Calculated properties

monoclinic InGaO3 (space group C2/m), at 10 GPa by GGA-PBE => longest O bond length in the first coordination shell 1.868 angstrom, relative volume change -6.582 %
cubic perovskite PbSnO3 (space group Pm-3m) by GGA-PBE => mass density 8.886 g/cc, mean distance to the closest neighbouring atom 2.230 angstrom, a 4.119 angstrom, average distance from the Sn site to its 6 nearest neighbors 2.059 angstrom [experimental value: PbSnO3 (phase not stated): density = 8.1 g/cm³]
ZnSiN2 (space group R3m) by r²SCAN => volume 10 Å^3/atom
IrNiCu2Al4 (space group Pmmm) by GGA-PBE => electronic density of states near the Fermi level (within about 0.2 eV) 0.336 states/eV per atom
LuGaO3 (space group P63cm) by SevenNet-l3i5 (machine-learned potential) => Hill shear modulus 78.80 GPa, Young's modulus E in the Hill approximation 204.8 GPa, C11 239.1 GPa, C12 110.9 GPa, C13 137.2 GPa, C33 306.3 GPa
WMoCuAl5 (space group P4/mmm), under +2.25% shear between [110] and [001] by MACE-MPA-0 (machine-learned potential) => strain energy per atom 2.372 meV per atom, σ_shear 2.361 GPa
K2CuBiBr6 (space group Fm-3m), at 4 GPa by PET-MAD-S 1.6 (machine-learned potential) (remark: without LO-TO splitting) => maximum zone-center phonon frequency (no LO-TO splitting) 231 cm^-1
In2Ga5As2Sb5 (space group Cm) by PET-OMat-S (machine-learned potential) => E_form -0.2 eV per atom
NbOI2 (space group C2), -3% uniaxial strain along [001] by r²SCAN+rVV10 => volume 27 Å^3/atom
MnFe2Si (space group R-3m), -0.75% equibiaxial strain in (11-20) by GGA-PBE (remark: doubtful) => electronic density of states near the Fermi level (within about 0.4 eV) 0.733 states/eV per atom, maximum spin magnetic moment on a single atom 2.533 Bohr magnetons, strain energy per atom 1.875 meV per atom, average in-plane stress (σ_xx + σ_yy)/2 (tensile > 0) -3.621 GPa
ScBi2SbTe6 (space group R3m), +1.2% equibiaxial strain in (0001) by PBE+D3(BJ) => electron effective mass 0.31 m_e
antipolar orthorhombic HfO2, +1.6% equibiaxial strain in (001) by HSE06@PBE => computed energy gap 5.8 eV [experimental value: unstrained HfO2 (monoclinic, P21/c): band gap = 5.7 eV]
Sr2ZrLaO6 (space group Fm-3m) by MACE-MPA-0 (machine-learned potential) (remark: without LO-TO splitting) => maximum zone-center phonon frequency (no LO-TO splitting) 729 cm^-1
cubic KTaO3 by GGA-PBEsol => computed energy gap 2.1 eV [experimental value: band gap = 3.6 eV (perovskite)]
GaAs (space group P63mc), lattice fixed to that of GaP by GGA-PBE => mean distance to the closest neighbouring atom 2.382 angstrom, average distance from the As site to its 4 nearest neighbors 2.384 angstrom
K2SeBr6 (space group Fm-3m), +2.25% equibiaxial strain in (001) by SevenNet-l3i5 (machine-learned potential) => strain energy per atom 1.220 meV per atom, average in-plane stress (σ_xx + σ_yy)/2 (tensile > 0) 0.238 GPa
InAl3O6 (space group Cm), +0.8% biaxial strain in the (010) plane by r²SCAN => computed energy gap 3.9 eV
PbZnNCl (space group P3m1) by TASK => electron effective mass 0.38 m_e
VWO5 (space group I4mm), at 9 GPa by GGA-PBE => volume 16 Å^3/atom
HfNbO4 (space group P-4m2), -1% biaxial strain in the (001) plane by PET-MAD-S 1.6 (machine-learned potential) => volume 11 Å^3/atom
InCu3O2 (space group R-3m) by GGA-PBEsol => E_form -0.4 eV per atom
Eu6AgIn (space group P-6m2) by PET-OMat-S (machine-learned potential) => C44 4.73 GPa
ordered Ta0.5Nb0.5N (space group P-62m), under +4.5% shear between [1-100] and [0001] by GGA-PBE => mean distance to the closest neighbouring atom 2.194 angstrom, d_min(N–first shell) 2.194 angstrom, longest N bond length in the first coordination shell 2.284 angstrom
CoZn2Te3 (space group Imm2) by GGA-PBE => volume 28 Å^3/atom
ordered Mg0.5Zn0.5O (space group P-4m2) by LDA => computed energy gap 1.8 eV [experimental value: Mg0.5Zn0.5O (alloy): band gap = 4.5 eV (film, metastable solid solution)]
GaCI (space group P-3m1) by LDA => computed energy gap 0.0 eV
Ba6Gd2Al4O15 (space group C2) by PBE+U => maximum spin magnetic moment on a single atom 6.840 Bohr magnetons
LuFe6Ge3Si3 (space group P-6m2), +0.8% uniaxial strain parallel to [0001] by GGA-PBE => magnetization M 0.6 μB/atom
ordered Sn0.5Si0.5O2 (space group F-43m) by GGA-PBE => static relative permittivity 4
PdPt3Ge2Si2 (space group Pm) by revPBE => electronic density of states near the Fermi level (within about 0.2 eV) 0.263 states/eV per atom
Ti3Al5 (space group Pmmm), +1% uniaxial strain parallel to [100] by r²SCAN => electronic density of states near the Fermi level (within about 0.2 eV) 0.533 states/eV per atom
CdZn2S2Se (space group P3m1) by GGA-PBEsol => mass density 4.844 g/cc, mean distance to the closest neighbouring atom 2.363 angstrom, a 3.957 angstrom, c-axis lattice parameter 9.766 angstrom, average distance from the Cd site to its 4 nearest neighbors 2.520 angstrom